Calculated properties

Compound	System	Theory	Remark	Thermochemical threshold E_th(0 K) [eV]
gas-phase dissociative ionization e⁻ + Si(iBu)Cl2 → Si(iBu)Cl⁺ + Cl + 2 e⁻	-	ωB97M-V//ωB97X-D3(BJ)	not checked against measurements	11.40
gas-phase dissociative electron attachment e⁻ + NMe2Pr → (CH3)2NCHCH2CH3 + H⁻	parent molecule: N,N-dimethylpropylamine	B2GP-PLYP-D3(BJ)//ωB97X-D3(BJ)	not checked against measurements	3.29